First-principles data

[PBE] ordered KCl0.5Br0.5 (R-3m), ε_biax = +1.6% in the (0001) plane: strain energy per atom = 1.175 meV per atom, average in-plane stress (tensile positive) = 0.354 GPa